Cs2CaCl2I2 (I4/mmm), (100) surface, 13.5 Å film | GAM | conduction band minimum below the vacuum level 1.68 eV
M-type gadolinium orthotantalate(110) (C2/c), thickness t = 4.8 Å | PBEsol+SOC | conduction band minimum below the vacuum level 2.51 eV
wolframite-type scandium orthoniobate(110), thickness t = 11.0 Å | DFT (r2SCAN) | conduction band minimum below the vacuum level 3.42 eV
GdCuOSe(100) (P4/nmm), thickness t = 3.9 Å | DFT (r2SCAN) | conduction band minimum below the vacuum level 2.96 eV
ordered GeS0.2Se0.6Te0.2(11-20) (R3m), thickness t = 7.9 Å | DFT (r2SCAN) | conduction band minimum below the vacuum level 4.01 eV
beta-silver gallate(100), thickness t = 10.9 Å | SCAN+rVV10 | conduction band minimum below the vacuum level 5.32 eV
Ag2CdSiS3Se (Cm), (010) surface, 15.7 Å film | MS0 | conduction band minimum below the vacuum level 4.36 eV
RaAs2O6 (P-31m), (10-11) surface, 10.4 Å film | DFT (r2SCAN) | conduction band minimum below the vacuum level 3.28 eV
ZnTe (zinc telluride) (R-3m), 2D sheet, 1-layer slab | HISS | conduction band minimum below the vacuum level 3.63 eV; vs measured: ZnTe (cubic, F-43m): electron affinity 3.5 eV
KNaZnO2(001) (C2/c), thickness t = 6.7 Å | DFT (LDA) | conduction band minimum below the vacuum level 2.52 eV
ceria (cerium(IV) oxide) (Fm-3m), (111) facet, thickness t = 6.2 Å | r2SCAN-L | conduction band minimum below the vacuum level 4.33 eV; vs measured: CeO2 (Fm-3m): electron affinity 4 eV (from conduction band minimum versus vacuum)
SiSbTe3 (R-3), sheet, 4 layers | rVV10 | conduction band minimum below the vacuum level 4.41 eV